First-principles data

DFT-PBEsol gives Nb4Co4Sn3Pb [P-43m] a density of 9.405 g/cm3, a mean nearest-neighbour distance of 2.551 Å, a unit-cell edge length a of 5.912 Å, a mean interatomic distance between tin and its 4 nearest neighbouring atoms of 2.551 Å and a mean interatomic distance between lead and its 4 nearest neighbouring atoms of 2.587 Å. DFT-PBE gives a neutral Ge-site vacancy in a sheet of GeBiSbTe4 (28-atom host supercell) (remark: doubtful) a net magnetic moment of the simulation cell (spin only) of 0.159 μ_B and a max. atomic spin moment ms of 0.025 μ_B. DFT-PBE gives the (1 1 0) face of RuFe [Pm-3m, cubic] (slab thickness = 6.3 Å) a mean nearest-neighbour distance of 2.519 Å, a film thickness t from the outermost nuclear positions of 4.345 Å and a shortest interatomic distance of 2.470 Å. DFT-HSE06 gives the (0 1 0) face of MgGeP2 (magnesium germanium phosphide) [Pna2_1, orthorhombic] (slab thickness = 8.2 Å) a VBM depth below vacuum of 6.0 eV. vdW-DF-cx predicts that the (0 1 0) face of Ag2Cd [Immm, orthorhombic] (slab thickness = 8.3 Å) (remark: doubtful: it includes the strain energy of another functional's geometry) has a surface energy of 1.2 J m-2. r2SCAN+D4 gives Zn incorporated on the Ga sublattice in Ag3Ga [Pm-3m, cubic] (on 1 of 8 sublattice sites) (remark: doubtful) a DOS near EF (about ±0.4 eV) of 0.324 states/eV per atom. DFT-PBEsol predicts that HfZrTiN3 [Imm2] has a unit-cell edge length a of 3.136 Å, a unit-cell parameter b of 4.444 Å and a lattice parameter c of 9.399 Å. DFT-PBEsol predicts that CuPt-type GaAs0.5Sb0.5 (remark: doubtful) has a DOS near EF (about ±0.2 eV) of 0.027 states/eV per atom. DFT-PBE predicts that ordered Ba0.5Sr0.5HfO3 [Cmmm, orthorhombic] has a bulk modulus B of 154 GPa. HSE03 gives the (1 0 1) face of ordered Mg2Si0.5Ge0.5 [P4/mmm, tetragonal] (slab thickness = 14.5 Å) a theoretical VBM–CBM gap of 0.6 eV. PET-OMAD-S (machine-learned potential) predicts that AlIn2Ga3Sb6 [P31m, trigonal] has a heat of formation of -0.1 eV/atom. PW91 predicts that a neutral Ni antisite on the Al site (next to 6 Al and 4 Ni) in Rh2Ni3Al10 [P4/mmm, tetragonal] (30-atom host supercell) has a DOS near EF (about ±0.4 eV) of 0.447 states/eV per atom.